DFT results

Task: estimate the r²SCAN result for MgTaVO<sub>6</sub> (space group Cm) (remark: doubtful: the cell and its end members may not have kept one structure).
Answer: mixing energy relative to MgV<sub>2</sub>O<sub>6</sub> and MgTa<sub>2</sub>O<sub>6</sub> in the C2/m structure 11.70 meV per atom